Simulation summary

When the etch step (*O)3Si(OH) + HF(g) + NH3(g) → (*O)2SiF(OH) + *OH + NH3(g) (HF breaking the Si-O back bond, with NH3 as the proton's relay) on a-SiO2 with 4.1 OH/nm² (Si site, starting Si-O bonds (Å): 1.59, 1.61, 1.64, 1.65, cell 1.45 nm²) is calculated with ωB97M-V//r2SCAN+rVV10 (remark: r2SCAN+rVV10 missed its lab check on barriers; one patch of a glass that a learned potential made; one site of one small amorphous model; the surface is metastable, as it has a lower form), the activation barrier (from the adsorbed state) is 0.77 eV, the transition-state energy (relative to the separated reactants) is -0.85 eV, the reverse barrier (from the adsorbed products) is 1.25 eV and the overall barrier (largest rise from any state to a later one, desorption included) is 0.81 eV.